DFT results

amorphous ZrO2/amorphous Al2O3 heterostructure, Zr atom (bonded to 4 O at 1.94 to 2.01 Å; 2.4 Å from the defect's centre; 1.1 Å into the amorphous ZrO2 from the interface) at an O vacancy (charge +2; 1.1 Å into the amorphous Al2O3 from the interface) in a stack | r²SCAN ΔSCF on HSE06 geometries (remark: atoms' shifts narrowly missed their lab check; one small model of the interface) | EB(Zr 3d, with defect) − EB(Zr 3d, same atom without defect): 0.59 eV
orthorhombic Hf0.5Zr0.5O2 sandwiched between two TiN(111) electrodes, Zr atom (bonded to 4 O at 2.08 to 2.23 Å, 1 H at 2.17 Å and 1 Ti at 3.06 Å; bonded to the added H; 2.8 Å into the orthorhombic Hf0.5Zr0.5O2 from the electrode's outer plane that the polarization points towards) at interstitial H (1.8 Å into the orthorhombic Hf0.5Zr0.5O2 from the electrode's outer plane that the polarization points towards) in a stack | r²SCAN ΔSCF (remark: atoms' shifts narrowly missed their lab check; one small model of the interface; the stack's own moments are left out; without the defect, a final state screened by an electron from the metal, up to 1 eV under the poorly screened one; a final state screened by an electron from the metal, up to 1 eV under the poorly screened one) | EB(Zr 3d, with defect) − EB(Zr 3d, same atom without defect): 0.08 eV
orthorhombic Hf0.5Zr0.5O2(100) on amorphous SiO2, Zr atom (bonded to 6 O at 2.08 to 2.23 Å and 1 Cl at 2.52 Å; bonded to the added Cl; 1.5 Å into the orthorhombic Hf0.5Zr0.5O2 from the interface) at an O vacancy with added Cl (charge -1; 0.1 Å into the amorphous SiO2 from the interface) in a stack | HSE06 ΔSCF (remark: atoms' shifts narrowly missed their lab check; one small model of the interface; the alloy is an ordered stand-in; includes a wider rearrangement of the stack; atoms move off their sites) | ΔEB(Zr 3d) relative to the mean defect-free o-Hf0.5Zr0.5O2 line: -0.01 eV
Hf0.5Zr0.5O2/SiO2 on Si(001), Zr atom (bonded to 6 O at 2.04 to 2.32 Å; 2.3 Å from the defect's centre; 3.0 Å into the amorphous Hf0.5Zr0.5O2 from the SiO2/Hf0.5Zr0.5O2 interface nearest the channel's lower face) at an O vacancy (charge 0; 2.8 Å into the amorphous Hf0.5Zr0.5O2 from the SiO2/Hf0.5Zr0.5O2 interface nearest the channel's lower face) in a stack | r²SCAN ΔSCF on HSE06 geometries (remark: atoms' shifts narrowly missed their lab check; one small model of the interface; a final state kept from drawing electrons into an empty level) | core-level shift (CLS) of Zr 3d from its mean binding energy inside the pristine (defect-free) amorphous Hf0.5Zr0.5O2: -0.68 eV
α-quartz SiO2 (space group P3221), N on O's site next to Zr on Si's site, charge +1, atom: Zr with 6 O at 1.91 to 2.66 Å and 1 N at 2.06 Å, part of the defect | HSE06 ΔSCF on r²SCAN geometries (remark: such values missed their lab check, which had only other elements) | ΔEB(Zr 3d) relative to Zr_Si (q = 0): 1.19 eV
orthorhombic Hf0.5Zr0.5O2 between W(001) electrodes, Zr atom (bonded to 5 O at 2.03 to 2.33 Å and 1 H at 2.11 Å; bonded to the added H; 3.0 Å into the orthorhombic Hf0.5Zr0.5O2 from the electrode's outer plane that the polarization points away from) at interstitial H (1.5 Å into the orthorhombic Hf0.5Zr0.5O2 from the electrode's outer plane that the polarization points away from) in a stack | LAK ΔSCF on r²SCAN geometries (remark: atoms' shifts narrowly missed their lab check; one small model of the interface; without the defect, a final state screened by an electron from the metal, up to 1 eV under the poorly screened one; a final state screened by an electron from the metal, up to 1 eV under the poorly screened one) | EB(Zr 3d, with defect) − EB(Zr 3d, same atom without defect): 0.13 eV
cubic yttria, Al at the Y position neighboring Zr at the Y position, charge +1, on the Y site with 6 O at 2.28 Å and the Y site with 6 O at 2.25 to 2.33 Å, atom: Zr with 6 O at 2.02 to 2.21 Å, part of the defect | HSE06 ΔSCF on r²SCAN geometries (remark: such values missed their lab check, which had only other elements) | ΔEB(Zr 3d) relative to Zr_Y (q = +1): -0.45 eV
ZrSiO4 (space group I41/amd), vacancy of Zr next to interstitial H, charge -1, atom: Zr with 7 O at 1.98 to 2.24 Å, 3.6 Å from the defect | HSE06 ΔSCF on r²SCAN geometries (remark: such values missed their lab check, which had only other elements) | Zr 3d core-level shift relative to the perfect crystal: -0.47 eV